Computed values

- ordered Ba0.25Ca0.75Al2 [Cm, #8], substitutional Zn on the Al site (Zn(Al)) (site 2 of 4), substituted fraction x = 1/24: GGA-PBEsol N(E) within ~0.4 eV of EF 0.519 states/eV per atom
- ZrTaSeTe3 [P3m1, #156], neutral Te on the Ta site (Te(Ta)), supercell of 24 atoms: HSE06+D3(BJ) N(E) within ~0.4 eV of EF 0.325 states/eV per atom
- Zr5TaSb2 [C2/c, #15]: BEEF-vdW N(E) within ~0.4 eV of EF 0.851 states/eV per atom
- Ti2VMo5N4 [Pmm2, #25], neutral Mo vacancy (Vac(Mo)) (site 1 of 5), supercell of 24 atoms: r²SCAN N(E) within ~0.4 eV of EF 0.558 states/eV per atom
- Ti2C [I41/amd], Sn substituting for Ti, 1 in 16: r²SCAN-L N(E) within ~0.4 eV of EF 0.561 states/eV per atom
- rutile-type IrO2, substitutional Se on the Ir site (Se(Ir)), 25% Se substitution: HSE N(E) within ~0.4 eV of EF 0.262 states/eV per atom
- BaSr2Zn [C2/m, #12], neutral Ba vacancy (V(Ba)), supercell of 32 atoms: r²SCAN+D3(BJ)-ATM N(E) within ~0.4 eV of EF 0.994 states/eV per atom
- TiNbCN [P4mm], neutral Ti vacancy (next to 5 C and 1 N), 32-atom cell: rVV10 N(E) within ~0.4 eV of EF 0.362 states/eV per atom
- BaCuSn [P-6m2, #187], neutral Sn interstitial (Sn(i)), supercell of 24 atoms: GGA-PBEsol N(E) within ~0.4 eV of EF 0.615 states/eV per atom
- Sc4PS4 [I4/m, #87], neutral P vacancy (V(P)), supercell of 36 atoms: r²SCAN+rVV10 N(E) within ~0.4 eV of EF 0.403 states/eV per atom
- In3Te4 [P-43m, #215], substitutional Pb on the In site (Pb(In)), substituted fraction x = 1/12: GGA-PBEsol N(E) within ~0.4 eV of EF 0.437 states/eV per atom
- ordered Zr0.5Ti0.5SnS4 [P2/m, #10], substitutional Br on the S site (Br(S)) (next to 2 Sn and 1 Ti), substituted fraction x = 1/16: HSE06+D3(BJ) N(E) within ~0.4 eV of EF 0.112 states/eV per atom
- TiAuAl2 [P4/mmm, #123], substitutional Zr on the Ti site (Zr(Ti)), 12.5% Zr substitution: MS1 N(E) within ~0.4 eV of EF 0.444 states/eV per atom
- La4Pt3Au [Pmm2, #25]: HSE N(E) within ~0.4 eV of EF 0.659 states/eV per atom
- La3AgAl3Ge2 [P31m, #157], neutral Ag on the Al site (Ag(Al)), supercell of 27 atoms: r²SCAN N(E) within ~0.4 eV of EF 0.440 states/eV per atom
- Ge2Si3C3 [Amm2, #38], neutral Ge interstitial (Ge(i)), supercell of 32 atoms: r²SCAN N(E) within ~0.4 eV of EF 0.161 states/eV per atom
- Ti5Mo3 [Pmm2], Mn substituting for Ti (site 1 of 4), 1 in 20: HSE N(E) within ~0.4 eV of EF 0.926 states/eV per atom
- BaPd6Si4 [P-6m2]: r²SCAN N(E) within ~0.4 eV of EF 0.387 states/eV per atom
- Y3NbRu4 [P4/mmm, #123], neutral Y vacancy (V(Y)) (14-fold site), supercell of 32 atoms: r²SCAN+SOC N(E) within ~0.4 eV of EF 0.638 states/eV per atom
- SrMg2Ag2Sn2 [R-3m, #166], neutral Sn interstitial (Sn(i)), supercell of 28 atoms: r²SCAN N(E) within ~0.4 eV of EF 0.245 states/eV per atom
- W4Mo3 [C2/m, #12], neutral W vacancy (V(W)) (site 1 of 2), supercell of 28 atoms: r²SCAN+D3(BJ)+SOC N(E) within ~0.4 eV of EF 0.525 states/eV per atom
- CuSn2 [Fm-3m, #225], substitutional Sb on the Sn site (Sb(Sn)), substituted fraction x = 1/16: optB88-vdW (remark: doubtful) N(E) within ~0.4 eV of EF 0.465 states/eV per atom
- Mg14InBi [P-6m2, #187]: GGA-PBEsol N(E) within ~0.4 eV of EF 0.425 states/eV per atom
- V5S4 [I4/m], Sn substituting for V (7-fold site), 1 in 15: BLYP N(E) within ~0.4 eV of EF 0.731 states/eV per atom
- Mg15Co [P-6m2, #187]: mBEEF N(E) within ~0.4 eV of EF 0.394 states/eV per atom, electron spin polarization in an energy window around EF -19.13 %, largest local magnetic moment (spin contribution) 1.773 μB
- Sn3Ge7Si2 [C2, #5], neutral Ge vacancy (V(Ge)) (site 6 of 6), supercell of 36 atoms: DFT-LDA N(E) within ~0.4 eV of EF 0.226 states/eV per atom
- Zr6PtPd [Pm-3, #200], substitutional Hf on the Zr site (Hf(Zr)), substituted fraction x = 1/24: OFR2 N(E) within ~0.4 eV of EF 1.120 states/eV per atom
- ScHf3Al8 [Cm, #8], substitutional Ga on the Al site (Ga(Al)) (site 2 of 4), substituted fraction x = 1/24: optB88-vdW N(E) within ~0.4 eV of EF 0.364 states/eV per atom
- Hf6GaBi2 [P-62m, #189], neutral Hf on the Bi site (Hf(Bi)), supercell of 27 atoms: r²SCAN+SOC N(E) within ~0.4 eV of EF 0.564 states/eV per atom
- MgPd3In3 [R-3m], neutral In vacancy, 28-atom cell: HSE N(E) within ~0.4 eV of EF 0.338 states/eV per atom
- Ag2Cu3Al2 [P3m1]: SCAN+rVV10 (remark: doubtful: the k-mesh, or the interpolation on it, may be too coarse) N(E) within ~0.4 eV of EF 0.230 states/eV per atom
- YNb2Pd9 [I4/mmm, #139], neutral Pd vacancy (V(Pd)) (site 3 of 4), supercell of 24 atoms: HSE N(E) within ~0.4 eV of EF 0.314 states/eV per atom